Simulation summary

Si: silicon with 1 C, 2 O and 1 H added, and 1 Si removed, structure 57a550 was studied in r²SCAN, where its E − E_start equals 0.00 eV.